We ran PET-OMAD-S (machine-learned potential) on ordered Cd<sub>0.8</sub>Hg<sub>0.2</sub>S (I-4m2, No. 119) and found that its bulk modulus B<sub>0</sub> is 60 GPa.